First-principles data

La3YO6 (R-3) / r2SCAN / mean atomic volume 17.5 Å3/atom
ordered Hg0.75Cd0.25Te (P-43m) / r2SCAN / enthalpy of formation -0.29 eV atom⁻¹
Ba4SiAs4 (P-43n) / r2SCAN+rVV10 / magnetic moment per atom 0.00 μB per atom
NaSrLaBr6 (P3) / a photodiode's simulation (drift-diffusion, with HSE06's gap and AMSET on r2SCAN's bands) / photodiode f_3dB 0.359 GHz / η × f_3dB 0.36 GHz / J_sat 35.2 A/cm² / QE at 193 nm 100 %
AcPd2Ge2 (actinium palladium germanide) (C2/c) / PBEsol / mean atomic volume 20.8 Å3/atom
CuPS (Pnma) / rev-vdW-DF2 / mean atomic volume 17.5 Å3/atom
ScZr4N4 (scandium zirconium nitride) (I4/m) / r2SCAN / superconducting gap variation across the Fermi surface (r2SCAN, SOC-corrected where applicable) 87 % / r2SCAN London penetration depth λL in the clean limit, including any SOC correction 62 nm / coherence length ξ of the defect-free superconductor from r2SCAN, with any correction for spin-orbit interaction 34 nm / r2SCAN λ⟨ω²⟩ with spin-orbit correction where applied 1258 meV² / logarithmic average phonon frequency ω_log in r2SCAN, including any spin-orbit correction 34.1 meV
TlGe3SbTe5 (R3m), (11-20) surface / r2SCAN+rVV10 / surface energy σ 0.44 J/m²
Sc12Ni6Bi (Im-3) / r2SCAN / computed Eg 0.00 eV
intermetallic Ca2MgBi2 (Cmc21) / r2SCAN / rigidity modulus 20 GPa / elastic modulus 50 GPa
tialite (Al2TiO5) / G₀W₀@r2SCAN / computed G0W0+SOC direct band gap 5.96 eV / computed direct QP gap minus fundamental QP gap (G_0W_0, SOC included) 0.23 eV
ordered Zr0.75Ti0.25O2 (Fmm2), (001)-oriented surface / r2SCAN+rVV10 / surface energy σ 1.39 J/m²
intermetallic LiSrTl4 (Cmcm) / G₀W₀@r2SCAN / G0W0 quasiparticle lifetime of electrons 2 eV above the Fermi level 7.5 fs / inelastic mean free path (IMFP) of 2 eV electrons from G₀W₀ 5.8 nm / inelastic mean free path (IMFP) of 5 eV electrons from G₀W₀ 0.8 nm / G0W0 quasiparticle lifetime of holes 2 eV below the Fermi level 3.3 fs / hole λ_inel (2 eV, G₀W₀) 1.7 nm
CsLuCdTe3 (cesium lutetium cadmium telluride) (Cmcm) / Boltzmann equation in r2SCAN+rVV10 / wave-like tunneling fraction of the lattice thermal conductivity at 300 K from r2SCAN with van der Waals corrections 6.37 % / κL,max/κL,min at 300 K (r2SCAN, BTE) 3.53 / 300 K lattice thermal conductivity (LTC) in the lowest-κ direction from r2SCAN Boltzmann transport calculations 0.47 W m⁻¹ K⁻¹ / mean relative phonon linewidth at 300 K (dispersion-corrected r2SCAN) 2.0 % / BTE-calculated mean phonon thermal conductivity κph at 300 K using the r²SCAN functional 1.11 W m⁻¹ K⁻¹
CaMg14VO16 (P4/mmm) / r2SCAN+U / magnetic moment per atom 0.00 μB per atom
epsilon-W2C / Ziman's formula (on r2SCAN's electron-phonon coupling, with PBEsol's spin-orbit correction) / temperature coefficient of the phonon-limited resistivity at 300 K 0.377 % per K